Calculated properties

Within DFT (r2SCAN), an O atom (neighbours Ga at 1.88 Å (which has 4 O), Zn at 2.02 Å (4 O), Zn at 2.18 Å (6 O), In at 2.23 Å (5 O); 3.04 Å from the defect) at an O vacancy (charge +1; the missing O was bonded to 2 In and 1 Ga; nearest metals In at 2.0 Å, Ga at 2.0 Å, In at 2.7 Å, Ga at 2.9 Å and Zn at 3.3 Å) in InGaZnO₄ in a low-density amorphous state at 5.53 g/cm³ (remark: a learned potential made the glass; this form is never the stable one in HSE06) is found to have a local s spin magnetization inside the PAW sphere of 0.004 electrons and a p-projected spin density integrated over the atomic PAW sphere of 0.085 electrons.